DFT results

1. Sc2GeCl2 in #166: r2SCAN+D4 enthalpy of formation -1.79 eV/atom
2. LuPdAl intermetallic in #189: anisotropic Eliashberg theory in r2SCAN Tc (anisotropic Eliashberg, r2SCAN) 0.5 K
3. CsAs3O8 in P-3: HSE06 hybrid DFT net magnetization 0.00 Bohr magnetons per atom
4. CsBaBr3 (cesium barium bromide) in #161: a model fitted to full electron-phonon transport (PBEsol, on bands fitted to HSE06's) n-type PF_max (averaged over directions, model fitted to full electron-phonon matrix elements) 1.4 μW/(cm K²)
5. BaAg2 intermetallic in #74, (0001) facet: r2SCAN meta-GGA work function 2.34 eV
6. Sc6ZnTe2 (scandium zinc telluride) in #189, (21-30) facet: DFT-LDA surface energy per unit area 1.24 J/m^2
7. Ga2BiAs (gallium bismuth arsenide) in #122: HSE06 hybrid DFT calculated band-gap energy 0.00 eV
8. VSbO4 in #109: r2SCAN meta-GGA V/N 11.0 Å³/atom
9. VFe2AlB4 (vanadium iron aluminum boride) in #47: r2SCAN meta-GGA median-to-maximum ratio of the plasma frequencies along the three principal axes 0.88, α_sol (flat surface) 49 %, luminous transmittance in daylight (10 nm film) 20 %, −Re(ε)/Im(ε) at a wavelength of 532 nm 0.00, reflectance R at λ = 532 nm 52 %, reflectance difference between polarizations at 532 nm 11 points
10. 211 MAX phase V2AlC: r2SCAN meta-GGA r2SCAN plasma frequency 4.11 eV, ρ(300 K) for 8 nm × 8 nm wire from r2SCAN 22.0 μΩ·cm, phonon contribution to the resistivity at 77 K (Ziman formula, r2SCAN meta-GGA) 1.08 μΩ·cm, electron transport lifetime τtr at 300 K (Drude model, r2SCAN) 15.6 fs, temperature coefficient of the phonon-limited resistivity at 300 K in r2SCAN 0.458 % per K, ratio of the largest to the smallest principal resistivity calculated with r2SCAN 4.44
11. rucklidgeite (PbBi2Te4) in #166, temperature: 600, bands: hse06, carriers: holes, doping: 19: phonons at Γ and the response to a field (r2SCAN+rVV10) AMSET input static dielectric constant ε0 87.9, effective phonon energy for polar optical scattering 15 meV
12. MgZrO3 (magnesium zirconium oxide) in #161, (11-20) facet: r2SCAN meta-GGA surface energy per unit area 1.67 J/m^2